Calculated properties

Task: estimate the r²SCAN result for Fe migration by the interstitial mechanism in bixbyite In2O3 (space group Ia-3) (path: the lowest for long-range travel, charge +2) (remark: a rival form or path lies close; the supercell may bias an open shell's anisotropy; it may have changed its form; not checked against measurements).
Answer: migration energy at +2% biaxial strain in the (001) plane for the most favorable orientation 0.636 eV

Q: What does scalar-relativistic r²SCAN give for a two-atom system of uncharged Xe and Ir in free space (lowest-lying state found, taken as positive with the positive pole at Ir)?
A: The permanent dipole moment (PDM) at R = 2.6 Å is -2.69 D and the permanent dipole moment (PDM) at R = 2.8 Å is -2.33 D.

Task: estimate the HSE result for beryllium substituting for indium in rhombohedral IGZO (ZnInGaO4) (space group R3m) (ordered approximant, charge state q = -1, with Be off-centering) (remark: its small supercell probably lowers the symmetry).
Answer: Be–O distance for the 3 nearest O atoms among the neighbors of Be and of its initial site 1.64 angstrom, Be–O stretching force constant for the 3 nearest O atoms among the neighbors of Be and of its initial site 5.0 eV/Å², d(Be–O) for the 4th–6th nearest O atoms among those neighbouring Be or its original site 2.88 angstrom and radial force constant for the 4th to 6th shortest Be–O contacts (counting O atoms neighbouring Be or its unrelaxed site) -1.2 eV/Å²

Q: What does DFT-LDA give for a 5-layer stack of WS2 in AbA BcB AbA BcB AbA stacking (sites lettered from the bottom, anions in capitals) (remark: not checked against measurements)?
A: The valence band edge referenced to the upper vacuum level is -5.231 eV and the CBM vs. vacuum (top surface) is -4.267 eV.

Task: estimate the r²SCAN ΔSCF on r²SCAN+rVV10 geometries result for a C atom (bonded to 3 H and Si; one of 3 alike) of intact adsorbed SiMe3(NMe2) on bare MgO (100) substrate (coverage 0.71 × 10¹⁴ cm⁻²) (remark: its lab check passed, but had no case like this).
Answer: C 1s BE (vs. E_vac of the adsorbate-free surface, one-point calibration to experiment) 289.23 eV

Q: What does r²SCAN-D4//ωB97X-D3(BJ) give for the gas-phase reaction SiCl3(CH2CH2CH3) + cyclo[CH2SiH2CH2SiH2] → SiCl2(CH2CH2CH3)(CH2SiH2CH2SiH2Cl) (second reactant: a molecular model of a carbosilane ring of two Si; surface modeled: a low-k organosilicate) (remark: not checked against measurements)?
A: The reaction enthalpy ΔHr (298 K) is -101.3 kJ/mol.

Q: What does ωB97M-V//ωB97X-D3(BJ) give for the gas-phase dissociation TaF2Cl3⁻ → TaF2Cl2 + Cl⁻ (remark: not checked against measurements)?
A: The dissociation energy D_0 is 2.79 eV.

Q: What does PBEsol ΔSCF on r²SCAN+rVV10 geometries give for a Mo atom (in Cl2MoO2; bonded to 2 O and 2 Cl, and to N of the surface) of reacted MoO2Cl2 (split into ClMoO2 (on Ga and N) and Cl (on Ga)) on bare GaN (10-10) substrate (coverage 1.01 × 10¹⁴ cm⁻²) (remark: its lab check passed, but had no case like this; its calibration, in a metal, may not carry over; other products may be lower; less sure, as electrons probably drifted into a level that the hole pulls down; functionals disagree widely; less sure for a transition metal in a compound)?
A: The Mo 3d5/2 BE (vs. E_vac of the adsorbate-free surface, one-point calibration to experiment) is 236.34 eV.